DFT results

SOGGA run on Ge₂LaNiRu (100) surface (I-4m2, #119), 8.1 Å thick (remark: doubtful: the cells may differ in a second way, such as a distortion that only some of them made, so their differences needn't come from the stated change) finished: work function = 3.97 eV